According to r2SCAN+rVV10, the reaction P=O + H2 → P(H)-OH of one molecule with one P=O bond in PSG with a cation fraction P/(P + Si) of 1/9 (model Si<sub>32</sub>P<sub>4</sub>O<sub>74</sub>) (at one 1.45 Å bond picked as typical, with the attacked P bonded to O at 1.45, O at 1.57, O at 1.57 and O at 1.58 Å, and the double bond's O to 1 P, at the transition state) (remark: the glass is a bond-switching model) has a net atomic charge on the attacked P (Bader) of 3.66 e, a Bader net atomic charge q(O) of the double-bond oxygen of -1.40 e, an atoms-in-molecules (AIM) net charge of the molecule's attacking hydrogen of -0.42 e and a Bader charge on the transferred H atom of 0.45 e. According to r2SCAN+rVV10, the reaction P-O + HCl → P-Cl + H-O of one molecule with one P-O bond in BPSG oxide with atomic ratios B/Si = 3/14 and P/Si = 2/14 (simulation cell Si<sub>28</sub>B<sub>6</sub>P<sub>4</sub>O<sub>75</sub>) (at one 1.58 Å bond picked for a low product, with the attacked P bonded to 4 O, and the leaving O to 1 P and 1 Si at an angle of 122° to the bond, in the product) (remark: the glass is a bond-switching model; other bonds change too; the molecule splits at another bond first) has a net atomic charge on the attacked P (Bader) of 3.62 e, a net Bader charge on the departing O of -1.45 e, a Bader charge on the Cl atom of the molecule of -0.59 e and a Bader charge on the transferred H atom of 0.64 e.